Simulation summary

At the HSE06 level, tetragonal zirconium niobium nickel germanide (ZrNbNi2Ge4) (P4mm) shows a total magnetic moment per atom of 0.18 Bohr magnetons per atom.

At the HISS level, trigonal strontium iron tin oxide (Sr3FeSn2O9) (P-3m1) shows a total magnetic moment per atom of 0.27 Bohr magnetons per atom.

According to HSE06, the (110) surface of Ni5Ge (Cmme) (4.0 Å film) has a total magnetic moment per atom of 0.69 Bohr magnetons per atom.

At the PBEsol level, monoclinic intermetallic Pd4Pt2CoAl2 (Cm) shows a total magnetic moment per atom of 0.24 Bohr magnetons per atom.

According to PBEsol, rhombohedral intermetallic Co3GaAl3 (R-3m) has a total magnetic moment per atom of 0.10 Bohr magnetons per atom.

At the HSE12s level, Heusler TmPd2Sn shows a total magnetic moment per atom of 0.52 Bohr magnetons per atom.

According to r2SCAN+rVV10, the (001) surface of monoclinic intermetallic Cr2Rh3Pt4 (C2/m) (7.6-Å-thick slab) (remark: not the ground state; doubtful) has a total magnetic moment per atom of 0.28 Bohr magnetons per atom.

At the PBEsol level, the (11-20) surface of hexagonal intermetallic GdCd2 (P6/mmm) (9.8-Å-thick slab) shows a total magnetic moment per atom of 2.45 Bohr magnetons per atom.

At the r2SCAN level, Ir12CoRu2 (I4/m) shows a total magnetic moment per atom of 0.15 Bohr magnetons per atom.

At the PBEsol level, the (11-20) surface of rhombohedral sodium samarium telluride (NaSmTe2) (R-3m) (4.5-Å-thick slab) shows a total magnetic moment per atom of 1.25 Bohr magnetons per atom.

At the HSE03 level, a two-dimensional structure of rhombohedral magnesium nickel fluoride (MgNi3F8) (R-3m) (thickness of 2 layers) shows a total magnetic moment per atom of 0.50 Bohr magnetons per atom.

At the rVV10 level, the (100) surface of UCuPO (P4/nmm) (5.6 Å film) shows a total magnetic moment per atom of 0.51 Bohr magnetons per atom.